Crystal, Symmetry, Functional, Calculated direct band gap [eV]
CuGaBr4, "I-4, #82", GGA-PBEsol, 1.766